compound	symmetry	theory	ρ$_{calc}$ [g/cm3]	decomposition energy (negative if stable) [meV/atom]	atomization energy per atom [eV per atom]	electronic DOS g(E$_{F}$) [per eV per atom]
tantalum rhodium silicide TaRh$_{3}$Si	Pnma	r²SCAN	11.78	197	6.36	0.53
LaSbSe	C2/m	r2SCAN+rVV10	6.73	5	5.01	0.00